When the (001) surface of LaCo4B4 in P42/n (3.8 Å film) is calculated with r2SCAN+rVV10, the calculated electronic band gap is 0.00 eV.
When the Sr₃CaZn₂(110) surface in No. 99 (slab thickness = 8.1 Å) is calculated with r2SCAN+SOC (remark: doubtful), the average DOS within approximately ±0.2 eV of the Fermi level is 0.910 states/eV per atom.
We ran WC on the YAgAl(101̄0) surface in No. 189 (slab thickness = 12.4 Å) and found that its work function Φ is 2.69 eV.
We ran HSE06 on NdScGe in I4/mmm and found that its magnetic moment is 1.33 Bohr magnetons per atom.